Zr4PdPt3 (space group Pm); r2SCAN; bare Drude plasma energy: 3.15 eV; smallest principal Drude plasma energy ħω_p: 2.69 eV; lowest plasmon excitation energy: 13.45 eV; solar absorptance at zero transmittance: 46 %; visible light transmittance of a 10 nm film: 26 %; width of the photon-energy range with hyperbolic dispersion: 0.00 eV